{"compound": "ScPd2In7", "space_group": "I4/mmm, No. 139", "system": "neutral C interstitial (C(i)), 30-atom supercell", "method": "SOGGA", "density of states N(E) averaged over approximately EF ± 0.4 eV [states/eV per atom]": 0.362}
{"compound": "Ca4IrO6", "space_group": "R-3c, No. 167", "system": "substitutional Mo impurity at the Ir site (MoIr), 1/4 substitution", "method": "hybrid DFT (HSE06)", "calculated largest spacing between adjacent energy levels near the Fermi level [eV]": 2.144, "calculated E_LUMO − E_HOMO [eV]": 0.734, "cell spin magnetic moment [μ_B]": 1, "largest atomic spin magnetic moment [μ_B]": 0.665}
{"compound": "Ti5Rh4Pd (110)", "space_group": "P4/mmm, No. 123", "system": "t_film = 8.2 Å", "method": "DFT (r2SCAN)", "specific surface energy [J m⁻²]": 1.92}
{"compound": "CdZn2S2Te", "space_group": "P3m1, No. 156", "method": "DD-PBE0", "calculated largest spacing between adjacent energy levels near the Fermi level [eV]": 1.270, "calculated E_LUMO − E_HOMO [eV]": 1.270}
{"compound": "BaCu (11-20)", "space_group": "R-3m, No. 166", "system": "t_film = 4.4 Å", "method": "hybrid DFT (HSE06)", "density of states N(E) averaged over approximately EF ± 0.2 eV [states/eV per atom]": 0.518}
{"compound": "Y4Cu4O4Se3S", "space_group": "I4mm", "method": "DFT-PBEsol", "bulk modulus [GPa]": 94}
{"compound": "Sr4OCl6", "space_group": "P63mc, No. 186", "system": "neutral Cl vacancy defect (VCl) (4-fold site), 44-atom supercell", "method": "DFT (r2SCAN)", "calculated largest spacing between adjacent energy levels near the Fermi level [eV]": 3.449, "calculated E_LUMO − E_HOMO [eV]": 0.989}
{"compound": "K2CdN12", "space_group": "C2/m, No. 12", "system": "neutral N vacancy defect (VN) (site 5 of 6), 45-atom supercell", "method": "DFT-PBEsol", "cell spin magnetic moment [μ_B]": 1, "largest atomic spin magnetic moment [μ_B]": 0.159}
{"compound": "Hf5ZrCo4 (110)", "space_group": "P4/mmm, No. 123", "system": "t_film = 6.7 Å", "method": "DFT (r2SCAN)", "density of states N(E) averaged over approximately EF ± 0.2 eV [states/eV per atom]": 0.698, "largest atomic spin magnetic moment [μ_B]": 1.344}
{"compound": "Zr2RuZn (110)", "space_group": "P4/mmm, No. 123", "system": "t_film = 4.6 Å", "method": "HISS", "workfunction [eV]": 4.02}
{"compound": "Mg3Sc4Cu", "space_group": "P4/mmm", "system": "(110) surface, 4.6 Å film", "method": "DFT (r2SCAN)", "density of states N(E) averaged over approximately EF ± 0.2 eV [states/eV per atom]": 0.903}
{"compound": "Zr3Te", "space_group": "P4/mmm, No. 123", "system": "substitutional P impurity at the Te site (PTe), 1/8 substitution", "method": "DFT (r2SCAN)", "substitutional energy [eV]": -0.37}
{"compound": "Ga2Al4P3Sb3", "space_group": "P-4m2, No. 115", "system": "neutral P antisite on the Al site (PAl) (site 1 of 2), 24-atom supercell", "method": "hybrid DFT (HSE06)", "remark": "doubtful", "cell spin magnetic moment [μ_B]": 0.500, "largest atomic spin magnetic moment [μ_B]": 0.070}
{"compound": "Cs3ReO4", "space_group": "I-42m, No. 121", "system": "substitutional Rb impurity at the Cs site (RbCs) (site 1 of 2), 1/12 substitution", "method": "DFT-PBEsol", "substitutional energy [eV]": 0.14}
{"compound": "Ag4BC23F20", "space_group": "Imm2, No. 44", "method": "rVV10", "largest atomic spin magnetic moment [μ_B]": 0.116}
{"compound": "In6GaN2As5", "space_group": "Cm, No. 8", "system": "substitutional Ti impurity at the In site (TiIn) (site 2 of 6), 1/18 substitution", "method": "DFT (r2SCAN)", "density of states N(E) averaged over approximately EF ± 0.4 eV [states/eV per atom]": 0.129, "spin polarization P close to the Fermi level [%]": 20.76, "cell spin magnetic moment [μ_B]": 0.255, "largest atomic spin magnetic moment [μ_B]": 0.225}
{"compound": "MgScNiCu (110)", "space_group": "F-43m, No. 216", "system": "t_film = 8.8 Å", "method": "DFT (r2SCAN)", "workfunction [eV]": 3.61}
{"compound": "InGaSb2", "space_group": "P3m1, No. 156", "method": "DFT (r2SCAN)", "a [angstrom]": 4.476, "c-axis length [angstrom]": 7.398}
{"compound": "sellaite (MgF2)", "system": "substitutional Ag impurity at the Mg site (AgMg), 1/8 substitution", "method": "DFT-PBEsol", "cell spin magnetic moment [μ_B]": 1, "largest atomic spin magnetic moment [μ_B]": 0.589}
{"compound": "Ca2La2AlGaS8", "space_group": "Pm, No. 6", "method": "hybrid DFT (HSE06)", "mass density [g/cm³]": 3.579, "average distance from each atom to its closest neighbor [angstrom]": 2.403, "a [angstrom]": 6.597, "b-axis length [angstrom]": 6.661, "c-axis length [angstrom]": 7.861, "conventional unit-cell parameter β [deg]": 107.2}
{"compound": "VIr8 (110)", "space_group": "I4/mmm, No. 139", "system": "t_film = 11.4 Å", "method": "HSEsol", "calculated bandgap energy [eV]": 0.00}
{"compound": "BaAu2Ga2", "space_group": "I4/mmm, No. 139", "method": "DFT-PBEsol", "remark": "without LO-TO splitting", "ω_max(Γ) [1/cm]": 166}
{"compound": "Cd5ZnS3Te3", "space_group": "Cm, No. 8", "system": "substitutional Ga impurity at the Cd site (GaCd) (site 2 of 5), 1/15 substitution", "method": "DFT-PBEsol", "remark": "doubtful", "substitutional energy [eV]": 0.85}
{"compound": "Bi2Te3-type In2Te3", "space_group": "R-3m", "system": "Ta substituting for In, 25% Ta", "method": "optB88-vdW", "density of states N(E) averaged over approximately EF ± 0.4 eV [states/eV per atom]": 0.591}